Simulation summary

With optB86b-vdW, we obtain for antiparallel bilayer HfSe2 sliding from AbC AcB to AbC BaC stacking (biaxial strain ε = +4%, site order: bottom to top, uppercase = anion) (remark: not checked against measurements; sensitive to the choice of valence shells) an energy per unit length of a shear soliton (FK model) of 0.620 eV/nm, a tensile domain wall energy γ_DW from the Frenkel-Kontorova model of 0.926 eV/nm and a width of a tensile domain wall in the Frenkel–Kontorova model of 6.41 nm.
With rev-vdW-DF2, we obtain for a two-layer H-MoTe2 slab in parallel orientation shearing from AbA-BcB to AbA-CaC stacking order (at 4 GPa vertical pressure, sites listed from the bottom up, capitals for anions) (remark: not checked against measurements; sensitive to the choice of valence shells) an energy per unit length of a shear soliton (FK model) of 1.479 eV/nm, a tensile domain wall energy γ_DW from the Frenkel-Kontorova model of 2.371 eV/nm and a width of a tensile domain wall in the Frenkel–Kontorova model of 3.20 nm.
With LDA, we obtain for antiparallel bilayer HfS2 sliding from AbC AcB to AbC BaC stacking (biaxial strain ε = +2%, site order: bottom to top, uppercase = anion) (remark: not checked against measurements) an energy per unit length of a shear soliton (FK model) of 0.627 eV/nm, a tensile domain wall energy γ_DW from the Frenkel-Kontorova model of 0.952 eV/nm and a width of a tensile domain wall in the Frenkel–Kontorova model of 7.44 nm.
Calculations on a bilayer of α-In2Se3 (fourfold side down) on α-In2Se3 (fourfold side up) sliding from AcBbA BcCaB to AcBbA CaAbC stacking (at +4% biaxial strain, sites lettered from the bottom, anions in capitals) with r²SCAN+rVV10 (remark: not checked against measurements) yield an energy per unit length of a shear soliton (FK model) of 0.674 eV/nm, a tensile domain wall energy γ_DW from the Frenkel-Kontorova model of 1.232 eV/nm and a width of a tensile domain wall in the Frenkel–Kontorova model of 5.35 nm.
Calculations on a parallel-aligned BN homobilayer undergoing in-plane interlayer translation from Ab Bc to Ab Ca registry (biaxial strain ε = +1%, site order: bottom to top, uppercase = anion) with LDA (remark: not checked against measurements) yield an energy per unit length of a shear soliton (FK model) of 0.755 eV/nm, a tensile domain wall energy γ_DW from the Frenkel-Kontorova model of 1.200 eV/nm and a width of a tensile domain wall in the Frenkel–Kontorova model of 10.17 nm.
Calculations on an antiparallel bilayer of ZrSe2 sliding from AbC AcB to AbC BaC stacking (sites lettered from the bottom, anions in capitals) with LDA (remark: not checked against measurements; rough, as the gap is nearly or fully closed) yield an energy per unit length of a shear soliton (FK model) of 0.605 eV/nm, a tensile domain wall energy γ_DW from the Frenkel-Kontorova model of 0.952 eV/nm and a width of a tensile domain wall in the Frenkel–Kontorova model of 7.07 nm.
Calculations on 2L MoSe2 (R-type, AbA BcB → AbA CaC sliding) (at 2 GPa vertical pressure, sites listed from the bottom up, capitals for anions) with rev-vdW-DF2 (remark: not checked against measurements; sensitive to the choice of valence shells) yield an energy per unit length of a shear soliton (FK model) of 1.220 eV/nm, a tensile domain wall energy γ_DW from the Frenkel-Kontorova model of 1.950 eV/nm and a width of a tensile domain wall in the Frenkel–Kontorova model of 4.46 nm.